We ran r2SCAN meta-GGA on an extra La atom in amorphous silicon oxycarbide with 9% C and no H (charge +3, mean over cells' lowest sites) (remark: the glass is a bond-switching model) and found that its La Bader charge is 2.32 e and its total magnetization is 0 Bohr magnetons.
When the gas-phase dissociation PHMe2 → PMe2 + H is calculated with PBE0-D3(BJ)//ωB97X-D3(BJ) (remark: not checked against measurements), the BDE(0 K) is 3.23 eV.
We ran rev-vdW-DF2 on the band of the antisymmetric C-H stretch of CH2 bonded to C and Si (mixed with the antisymmetric C-H stretch of CH2 bonded to two C; one mode per cell) at the reacting site after the step O-H* + Si(nPr)(OMe)3 → O-Si(nPr)(OMe)2* + MeOH on α-cristobalite SiO2(101) with 4.9 single silanols per nm² (1.6 nm² cell) (remark: the product may have lower forms) and found that its ⟨d⟩ of the stretching bonds is 1.107 Å.
When the NbF⁺ + F + 2e⁻ channel in electron ionization of gaseous NbF2 is calculated with ωB97M-V//ωB97X-D3(BJ) (remark: not checked against measurements), the 0 K thermochemical threshold energy is 13.79 eV.
We ran harmonic transition-state theory on rev-vdW-DF2 on the reaction Ta(CH3C(CH2)(CH3)N)* → Ta* + CH3C(CH2)(CH3)N* on N-terminated ε-TaN(10-11) (remark: this method missed its lab check on barriers) and found that its 200 °C forward rate constant, log10(k/s⁻¹) is 0.9, its 300 °C forward rate constant, log10(k/s⁻¹) is 3.0, its 400 °C forward rate constant, log10(k/s⁻¹) is 4.4 and its lg(k_rev/s⁻¹) at 300 °C, site-normalised, unit coverages is 9.3.
We ran optB88-vdW//rev-vdW-DF2 on the reaction BHCl2* → BCl2* + H* on Mo(110) (remark: not checked against measurements) and found that its ΔEr (each adsorbed species calculated separately) is 0.11 eV.
When a Ga atom (with a share of the trapped electrons; neighbours O at 1.77, 1.83 and 1.84 Å; nearest metal Zn at 2.75 Å; 1.71 Å from the defect) at an O vacancy (charge 0; the missing O was bonded to 1 In, 1 Ga and 1 Zn; nearest metals In at 1.6 Å, Ga at 1.7 Å, Zn at 1.8 Å, In at 3.7 Å and Zn at 4.0 Å) in low-density amorphous InGaZnO4 (4.75 g/cm³) is calculated with r2SCAN meta-GGA (remark: such values missed their lab check; a learned potential made the glass; the sign means little, as η is near 1), the quadrupole interaction constant C_Q of the ⁷¹Ga nucleus is -23.5 MHz and the asymmetry parameter η of the electric field gradient tensor is 0.90.
When a vacancy of C next to a vacancy of Si in 3C-SiC in F-43m (3C polytype, charge -1, spin 1/2, about Cs symmetry) is calculated with r²SCAN on HSE06 geometries, the summed spin population Σρ(C) is 0.98 electrons and the summed spin population Σρ(Si) is 0.01 electrons.
When a Pt monovacancy (V_Pt) in platinum silicide (PtSi) in Pnma, #62 is calculated with r²SCAN + defect scattering theory (remark: not checked against measurements; the crystal distorts easily, so it may depend on the cell), the Tr(Δρ0)/(3c) (c → 0) is 36.6 μΩ cm per at.%.
When a Ga atom (bonded to 5 O; to 4 O without the defect; 2.76 Å from the defect) at interstitial H (charge -1; as a hydroxyl; nearest metals Ga at 2.6 Å, Ga at 2.6 Å, Ga at 2.8 Å, Ga at 2.8 Å and Ga at 2.9 Å) in amorphous Ga2O3 is calculated with r2SCAN meta-GGA (remark: not checked against measurements; a learned potential made the glass; metals trap two of the electrons, and in HSE06 such forms are almost never as stable as charge +1; without the cell's charged background, about 0.2 eV higher per unit of positive charge; with the core hole its sign may differ), the initial-state Ga 1s core-level binding energy shift relative to the Ga average in the defect-free film is 0.01 eV and the defect-induced initial-state shift in the Ga 1s binding energy of the same atom is -0.30 eV.
We ran ωB97M-V//PBE0-D3(BJ) on the gas-phase reaction cyclo[C(CH3)(SiI3)CHCHCHCH] → cyclo[C(CH2)CHCHCHCH] + SiHI3 (remark: this method missed its lab check on main-group barriers) and found that its one-step enthalpy of activation, 298 K is 328.4 kJ mol⁻¹.
When a C atom (in C9H17HfN2; bonded to 3 H and N; one of 4 alike) of the adsorbed product of the step HfCp(NMe2)3 → Hf(C5H5)(NMe2)2* + NMe2* on bare monoclinic HfO2(-111) (coverage 0.76 per nm²) is calculated with PBEsol ΔSCF on r²SCAN+rVV10 geometries (remark: its lab check passed, but had no case like this; the product may have lower forms), the binding energy Eb of the carbon 1s level with respect to the vacuum level of the surface without adsorbates (calibrated to one measured line) is 290.73 eV.
We ran ωB97X-D3(BJ) on the transition state for the gas-phase silylation reaction Zn(C2H5)2 + SiH2Cl2 → Zn(SiHCl2)(C2H5) + C2H6 (singlet path) and found that its r_H–C (forming bond) is 1.44 Å and its Mayer bond order of the forming H-C bond is 0.32.
We ran r²SCAN + Boltzmann transport with a constant mean free path on Hf2Ga in I4/mcm (r2SCAN structure) (remark: this method missed its lab check) and found that its 295 K ordinary Hall coeff. (low field, B along a, − for electrons, + for holes) is 0.164 ×10⁻¹⁰ m³/C, its normal Hall coefficient at 295 K in a weak magnetic field parallel to c (negative for n-type conduction) is 6.12 ×10⁻¹⁰ m³/C and its orientationally averaged weak-field ordinary Hall coefficient at 295 K is 2.15 ×10⁻¹⁰ m³/C.
When interstitial Ag in wurtzite ZnO in P63mc (in the growth that favours it most, with chemical potentials relative to the elements of 0 eV for Ag) is calculated with r²SCAN with HSE06 band edges + a hydrogenic model with r²SCAN's band mass (remark: a lower state may be missing; not checked against measurements), the E_form at the VBM (q = 0) is 4.21 eV.
We ran PBE0-D3(BJ)//ωB97X-D3(BJ) on gaseous NiClBr (name: bromochloronickel) (remark: not checked against measurements; not a one-electron transition, so may not be a spectrum's first strong band) and found that its vertical electron affinity is 2.82 eV and its vertical detachment energy of the anion is 3.00 eV.
We ran r2SCAN meta-GGA on LiNbO3 in R3c (LiNbO3-type structure, in tension along [10-1-1], other stresses relaxed) and found that its length of the most stretched Nb–O bond at 10% tensile strain is 2.545 Å, its length of the most stretched Nb–O bond at 11.2% tensile strain is 2.598 Å and its length of the most stretched Nb–O bond at 12.5% tensile strain is 2.650 Å.
When Hf(OtBu)4 adsorbed on W(110), with half a layer of O in threefold hollows (2×1) (coverage 0.59 per nm², intact) is calculated with r²SCAN+rVV10 (remark: at best metastable, as a reacted form is lower in r2SCAN+rVV10), the net charge of the adsorbed species by Bader partitioning is 0.07 e and the change in surface work function due to the adsorbate is -0.82 eV.
When a Ga atom (bonded to 4 O; 3.08 Å from the defect) at interstitial H (charge -1; as a hydroxyl; nearest metals Ga at 2.6 Å, In at 2.6 Å, Ga at 2.6 Å, In at 2.7 Å and Ga at 3.1 Å) in amorphous phase of In-Ga-Zn-O with 2:2:1 cation stoichiometry is calculated with LAK on r²SCAN geometries (remark: such values missed their lab check; a learned potential made the glass; it may ionize in a larger cell; metals trap two of the electrons, and in HSE06 such forms are almost never as stable as charge +1), the quadrupole interaction constant C_Q of the ⁷¹Ga nucleus is -8.0 MHz.
When an added Pt atom in a-W2N (relaxed from the largest voids, mean over sites) is calculated with r2SCAN meta-GGA (remark: a learned potential made the glass), the q_Bader(Pt) at the lowest-barrier saddle point is -0.70 e, the QTAIM atomic volume of Pt at the saddle point of the hop with the smallest migration barrier is 19.6 Å3, the magnetic moment of Pt at the easiest hop's saddle is 0.0 Bohr magnetons and the distance from Pt to its nearest atom at the easiest hop's saddle is 2.19 Å.
When the aqueous cleavage of the Si-Si bond of Si(BH3⁻)(SiH3)(OH)-SiH3 (a cluster model of silicon with boron) by water (3 further explicit waters, in pure water, direct path with no adduct) is calculated with LC-ωPBE-D3(BJ)/SMD//B3LYP-D4 (remark: this method missed its lab check), the maximum Gibbs energy rise from the reactants or any minimum to a later transition state at 25 °C is 126.5 kJ mol⁻¹ and the base-10 logarithm of the per-bond Eyring rate (s⁻¹) in neat water at 25 °C is -9.4.
When a free-standing (-101) slab of monoclinic (P21/c) Hf0.5Zr0.5O2 with 8 cation layers (Hf and Zr in alternate planes, with 3 HCl taken up on each face per 35 Å² cell) is calculated with r²SCAN+rVV10 (remark: not checked against measurements), the relative change in interlayer spacing from the bulk value for cation layers 1 and 2 (layer 1 at the surface, mean of the two faces) is 3.9 %, the relative change in interlayer spacing from the bulk value for cation layers 2 and 3 (layer 1 at the surface, mean of the two faces) is 1.2 %, the relative change in interlayer spacing from the bulk value for cation layers 3 and 4 (layer 1 at the surface, mean of the two faces) is 0.2 % and the relative change in interlayer spacing from the bulk value for cation layers 4 and 5 (layer 1 at the surface, mean of the two faces) is 1.5 %.
We ran rev-vdW-DF2 on gaseous Ga2(C5H10N)2H4 in the saturated vapor over solid Ga2(C5H10N)2H4 (C5H10N has SMILES C1CC[N-]CC1) (molecular crystal, space group P21/c, 2 formula units per primitive cell) (remark: this method missed its lab check on differences between like compounds; melting and decomposition are ignored; this method overstates metal-organics' vapor pressures, on average over tenfold; this functional's sublimation energies depend on the pseudopotentials) and found that its mole fraction x at the 1 Torr vapor-pressure temperature is 1.
When the aqueous reaction with reactants HF and SiF(NH2)2(NHSiH3) and products SiH3(NH2) and SiF2(NH2)2 (undissociated molecules at 1 mol/L in pure water, no explicit solvent) is calculated with PBE0-D3(BJ)/SMD//B3LYP-D4 (remark: checked against only a few measurements; the continuum hydrates HF too weakly), the ΔrG(25 °C) is -72.6 kJ mol⁻¹.